Si0.5Ge0.5(100), dimers OH-terminated on Si and H-terminated on Ge, alternating sides along the row, band of the Ge-H stretch of GeH bonded to three Si (one mode per cell) at the reacting site after the step O-H* + HfCl4 → O-HfCl3* + HCl, lateral cell size 1.2 nm² by r²SCAN+rVV10 (remark: not checked against measurements; one random arrangement of the alloy; the product may have lower forms) => infrared intensity I_⊥ (per cell, field perpendicular to the surface plane) 16 km/mol
uncovered (0001) face of ruthenium, band of the rock of CH3 bonded to N (mixed with the antisymmetric N-C stretch of CH3 bonded to N; the 3rd highest in wavenumber of 3 such; 2 modes per cell) at the reacting site before the step NMe2* → MeN=CH2* + H* (earlier: NMe2 is adsorbed alone), lateral cell size 1.0 nm² by rev-vdW-DF2 (remark: not checked against measurements) => infrared intensity I_⊥ (per cell, field perpendicular to the surface plane) 0.0 km/mol
Si(001)-2×1 with adsorbed H on all spectator sites, band of the antisymmetric Si-H stretch of SiH2 bonded to Cl and Sn (one mode per cell) at the reacting site after the step SiH2Cl2(g) → SiH2Cl* + Cl* (at the two atoms of one dimer (bare Si and bare Sn)), lateral cell size 2.4 nm² by r²SCAN+rVV10 (remark: not checked against measurements; the product may have lower forms) => infrared intensity I_⊥ (per cell, field perpendicular to the surface plane) 6.9 km/mol
GaN(10-10) surface with each top-layer Ga capped by one NH2 and each top-layer N by one H, band of the Ga-N stretch of NH2 bonded to Ga (one mode per cell) at the reacting site after the step N-H* + SiMe3(NMe2) → N-SiMe3* + HNMe2, lateral cell size 1.0 nm² by DFT (PBEsol) (remark: not checked against measurements; another conformer than in r2SCAN+rVV10; the product may have lower forms; rough, from few k-points) => sum of the two in-plane components of the infrared intensity per cell 49 km/mol
uncovered (110) face of molybdenum, band of the umbrella of CH3 bonded to O (one mode per cell) at the reacting site before the step OMe* → H2C=O* + H* (earlier: OMe is adsorbed alone), lateral cell size 1.1 nm² by r²SCAN+rVV10 (remark: not checked against measurements) => infrared intensity I_⊥ (per cell, field perpendicular to the surface plane) 3.9 km/mol
cubic (zinc-blende) ZnS(110) with H2S adsorbed two-thirds molecularly and one-third dissociatively as SH and H, at one molecule per surface Zn site, band of the S-H stretch of hydrogen-bonded SH2 bonded to Zn (the higher in wavenumber of 2 such; one mode per cell) at the reacting site before the step S-H* + MoO2Cl2 → S-MoO2Cl* + HCl, lateral cell size 1.2 nm² by DFT (PBEsol) (remark: not checked against measurements) => infrared intensity I_⊥ (per cell, field perpendicular to the surface plane) 40 km/mol
alpha-cristobalite SiO2 (101) surface carrying 4.9 × 10¹⁴ single silanols/cm², band of the bend of OH bonded to Ta (one mode per cell) at the reacting site after the step Ta-O-H* + HfCl4 → Ta-O-HfCl3* + HCl (earlier: TaCl5 binds at O-H and loses Cl as HCl, then H2O replaces the grafted group's Cl with OH, releasing HCl (four times)), lateral cell size 1.6 nm² by r²SCAN+rVV10 (remark: not checked against measurements; the product may have lower forms) => infrared intensity I_⊥ (per cell, field perpendicular to the surface plane) 36 km/mol
β-phase Si3N4 (0001) surface with areal densities of 6.0 NH2/nm² and 6.0 NH/nm², band of the free N-H stretch of hydrogen-bonded NH2 bonded to Hf and Si (one mode per cell) at the reacting site after the step N-H* + HfBr4 → N-HfBr3* + HBr, lateral cell size 1.5 nm² by DFT (PBEsol) (remark: not checked against measurements; the product may have lower forms; rough, from few k-points) => sum of the two in-plane components of the infrared intensity per cell 48 km/mol
clean Si0.25Ge0.75(001)-2×1, band of the rock of GeH3 bonded to Si (mixed with the motion of the slab's own bonds; 2 modes per cell) at the reacting site after the step GeH4(g) → GeH3* + H* (at the two atoms of one dimer (bare Si and bare Si)), 2.5 nm² cell by r²SCAN+rVV10 (remark: not checked against measurements; the product may have lower forms) => infrared intensity I_⊥ (per cell, field perpendicular to the surface plane) 1.1 km/mol
AlN(10-10) surface with each top-layer Al capped by one OH and each top-layer N by one H, band of the antisymmetric N-C stretch of CH3 bonded to N (3 modes per cell) at the reacting site after the step O-H* + Hf(NMe2)4 → O-Hf(NMe2)3* + HNMe2, lateral cell size 0.9 nm² by rev-vdW-DF2 (remark: not checked against measurements; the product may have lower forms) => infrared intensity I_⊥ (per cell, field perpendicular to the surface plane) 15 km/mol
uncovered (111) face of rhodium, band of the symmetric Rh-C stretch of CH3 bonded to two Rh (one mode per cell) at the reacting site after the step OMe* → O* + CH3* (earlier: OMe is adsorbed alone), lateral cell size 1.0 nm² by DFT (PBEsol) (remark: not checked against measurements; the product may have lower forms) => infrared intensity I_⊥ (per cell, field perpendicular to the surface plane) 0.2 km/mol
hydroxylated m-HfO2(-111) surface (OH coverage: 2.3 nm⁻² terminal, 2.3 nm⁻² bridging), band of the bend of OH bonded to Al and Hf (the higher in wavenumber of 2 such; one mode per cell) at the reacting site after the step O-H* + AlEt3 → O-AlEt2* + C2H6, lateral cell size 1.3 nm² by r²SCAN+rVV10 (remark: not checked against measurements; the product may have lower forms) => infrared intensity I_⊥ (per cell, field perpendicular to the surface plane) 67 km/mol
amorphous InGaZnO4 with a surface OH density of 6.9 nm⁻², band of the Ga-O stretch of OH bonded to Ga (the higher in wavenumber of 2 such; one mode per cell) at the reacting site before the step O-H* + WF6 → O-WF5* + HF, lateral cell size 1.2 nm² by DFT (PBEsol) (remark: not checked against measurements; one small patch, and a learned potential made the glass; rough, from few k-points) => sum of the two in-plane components of the infrared intensity per cell 82 km/mol
OH-terminated α-Al2O3(0001) with 15.3 bridging OH nm⁻², band of the O-H stretch of hydrogen-bonded OH bonded to two Al (one mode per cell) at the reacting site after the step O-H* + RuCp2 → O-Ru(C5H5)* + CpH, lateral cell size 1.4 nm² by r²SCAN+rVV10 (remark: not checked against measurements; the product may have lower forms) => infrared intensity I_⊥ (per cell, field perpendicular to the surface plane) 0.1 km/mol
uncovered (111) face of iridium, band of the symmetric Ir-N stretch of N bonded to two C and two Ir (mixed with the torsion of CH3 bonded to N; motion of the slab's own bonds; one mode per cell) at the reacting site after the step SiMe3* → SiMe2* + Me* (earlier: SiMe3(NMe2) dissociates at its bond to NMe2), lateral cell size 1.0 nm² by r²SCAN+rVV10 (remark: not checked against measurements; the product may have lower forms) => infrared intensity I_⊥ (per cell, field perpendicular to the surface plane) 0.4 km/mol
uncovered (0001) face of cobalt, band of the symmetric Co-Cl stretch of Cl bonded to three Co (mixed with the motion of the slab's own bonds; Mo-Cl stretch of Cl bonded to two Co and Mo; one mode per cell) at the reacting site after the step MoCl5 → MoCl4* + Cl*, lateral cell size 0.8 nm² by r²SCAN+rVV10 (remark: not checked against measurements; the product may have lower forms) => infrared intensity I_⊥ (per cell, field perpendicular to the surface plane) 1.9 km/mol
uncovered (110) face of tungsten, band of the symmetric W-C stretch of C bonded to Mo, O and three W (mixed with the skeletal bend at C bonded to Mo, O and three W; the higher in wavenumber of 2 such; one mode per cell) at the reacting site after the step Mo(CO)6 → Mo(CO)5* + CO*, lateral cell size 1.1 nm² by rev-vdW-DF2 (remark: not checked against measurements; the product may have lower forms) => infrared intensity I_⊥ (per cell, field perpendicular to the surface plane) 22 km/mol
uncovered (110) face of tantalum, band of the symmetric Ta-C stretch of CH bonded to two C and two Ta (the lower in wavenumber of 2 such; 2 modes per cell) at the reacting site after the step RuCp2 → Ru(C5H5)* + C5H5*, lateral cell size 1.2 nm² by r²SCAN+rVV10 (remark: not checked against measurements; the product may have lower forms) => infrared intensity I_⊥ (per cell, field perpendicular to the surface plane) 0.0 km/mol